Computed values

When the (010) surface of Ti3Se4 (C2/m) (8.7 Å film) is calculated with optPBE-vdW, the mean density of states in a window of roughly ±0.2 eV centred on E$_{F}$ is 0.912 states/eV per atom.